Calculated properties

We ran r²SCAN+SOC on the Zr2AgAl2(100) surface [P4/mbm] (9.9 Å film) (remark: doubtful: it includes the strain energy of another functional's geometry) and found that its surface energy per unit area is 1.88 J/m^2.
When the MnFe3CoNi(110) surface [P4mm] (6.9 Å film) is calculated with GGA-PBEsol (remark: doubtful), the work function Φ is 4.72 eV.
When the MgNi2Ga(110) surface [P4/mmm] (6.2 Å film) is calculated with r²SCAN+rVV10, the surface energy per unit area is 1.53 J/m^2.
When the NiAu2(001) surface [C2/m] (20.1 Å film) is calculated with HISS, the DOS within ~0.2 eV of EF is 0.240 states/eV per atom, the near-EF spin polarization is 0.02 % and the highest spin moment of any atom is 0.989 Bohr magnetons.
We ran LDA on V_Fe^{×} in LiSr4Fe3O12 [Im-3m] (40-atom cell) and found that its DOS within ~0.4 eV of EF is 0.607 states/eV per atom, its near-EF spin polarization is 18.83 %, its M_tot per cell is 14.6 Bohr magnetons and its highest spin moment of any atom is 2.349 Bohr magnetons.
We ran HISS on the BaMoF6(11-20) surface [R-3m] (7.5 Å film) and found that its calculated VBM–CBM gap is 3.62 eV.
We ran GGA-PBEsol on the Pt2NiGe4(11-20) surface [R-3m] (7.8 Å film) and found that its DOS within ~0.2 eV of EF is 0.485 states/eV per atom.
When the Hf3Ge2(101) surface [P4/mbm] (8.1 Å film) is calculated with r²SCAN, the avg. NN distance rNN is 2.687 Å, the distance between the top and bottom atomic planes of the slab is 7.486 Å and the closest atom–atom distance is 2.552 Å.
We ran vdW-DF3-opt2 on MgPtAs [F-43m] (remark: doubtful: it includes the strain energy of another functional's geometry) and found that its ΔEf is -0.58 eV atom⁻¹.
When Sr2Ag3Zn [Fmmm] is calculated with r²SCAN, the DOS within ~0.4 eV of EF is 0.495 states/eV per atom.
We ran HSE on V_Al^{×} (next to 1 As and 3 Sb) in InAl3AsSb3 [Amm2] (32-atom cell) and found that its calculated width of the largest electronic gap close to EF is 0.566 eV and its calculated energy separation between the highest filled and lowest empty states is 0.000 eV.
We ran EAM (force field) on TaMo2 [P4/mmm] and found that its stiffness matrix element C44 is 103.8 GPa, its Hill-averaged Poisson ratio is 0.314, its vL (polycrystal) is 5.389 km/s, its polycrystalline shear wave velocity is 2.807 km/s and its ΘD (elastic) is 368.7 K.
We ran GGA-PBEsol on Ba2PI [R-3m] and found that its ΘD (elastic) is 178.2 K.
When an ultrathin sheet of Hf2TaSe6 [R-3] (3 layers) is calculated with HSE06+D3(BJ), the DOS within ~0.2 eV of EF is 0.342 states/eV per atom.
We ran PET-MAD-S 1.6 (machine-learned potential) on the ScRhAs(001) surface [Pnma] (3.7 Å film) and found that its surface energy per unit area is 1.65 J/m^2.
We ran HISS on the (010) face of Na2CN2 (sodium cyanamide) [C2/m] (9.9 Å film) and found that its calculated VBM–CBM gap is 4.39 eV.
We ran HSE on a (11-20) film of CdInSbSe (about 9 Å thick (on the ordered crystal's own axes), with Bi for the outermost Sb) and found that its calculated VBM–CBM gap is 1.71 eV.
When Ag_Cu in YCuO3 [Pbcm] (1 in 8) is calculated with DD-r²SCANH, the calculated width of the largest electronic gap close to EF is 2.739 eV and the calculated energy separation between the highest filled and lowest empty states is 2.739 eV.
When the IrSnTe4(010) surface [C2/m] (6.1 Å film) is calculated with GGA-PBEsol, the DOS within ~0.2 eV of EF is 0.535 states/eV per atom.
We ran BLYP on the Tl2ReCl6(111) surface [Fm-3m] (5.6 Å film) (remark: not the ground state) and found that its electron affinity (EA) is 4.38 eV.
We ran HSE on a neutral Ge vacancy (site 3 of 4) in Sn3Ge4Si5 [Cm] (24-atom cell, from the pure elements) (remark: doubtful: it includes the strain energy of another functional's geometry) and found that its formation energy is 2.09 eV.
We ran LDA on PbFCl-type cerium oxychloride [P4/nmm] and found that its DOS within ~0.2 eV of EF is 3.217 states/eV per atom, its near-EF spin polarization is 97.78 % and its highest spin moment of any atom is 0.911 Bohr magnetons.
We ran HSE on the Cu2CdSiS4(100) surface [I-42m] (8.1 Å film) and found that its avg. NN distance rNN is 2.178 Å, its distance between the top and bottom atomic planes of the slab is 8.294 Å and its closest atom–atom distance is 2.079 Å.
We ran HSE on Cr_Mo in MoNiP [Pnma] (1 in 8) and found that its DOS within ~0.4 eV of EF is 0.408 states/eV per atom, its near-EF spin polarization is 7.64 %, its M_tot per cell is 5.868 Bohr magnetons and its highest spin moment of any atom is 3.432 Bohr magnetons.
When Ni9InSb2 [P4/mmm] is calculated with r²SCAN, the DOS within ~0.4 eV of EF is 0.649 states/eV per atom.
We ran r²SCAN on Ti5NbZn6 [Immm] (remark: doubtful) and found that its atomic volume is 15.4 Å^3/atom.
We ran r²SCAN on TiV3O6 [R3] and found that its highest spin moment of any atom is 2.142 Bohr magnetons and its alloy formation enthalpy from the R-3c parent compounds V2O3 and Ti2O3 is -36.06 meV/atom.
We ran GGA-PBEsol on P_S (site 4 of 7) in Cd4Zn3S7 [Imm2] (1 in 14) and found that its substitution energy is 2.29 eV.
We ran GGA-PBEsol on the NbMn4P2(100) surface [P42/mnm] (10.0 Å film) (remark: doubtful) and found that its calculated VBM–CBM gap is 0.00 eV.
We ran AM05 on V_Zn^{×} (next to 2 S and 2 Se) in Cd2ZnSSe2 [Pm] (48-atom cell, from the pure elements) (remark: doubtful: it includes the strain energy of another functional's geometry) and found that its formation energy is 3.26 eV.
We ran r²SCAN on the (10-10) surface of Cd6S2Se3Te [P31m] (6.4 Å film) and found that its electron affinity (EA) is 3.77 eV.
When V_Ni^{×} in MgNi4P2 [P42/mnm] (28-atom cell) is calculated with r²SCAN, the DOS within ~0.4 eV of EF is 0.530 states/eV per atom.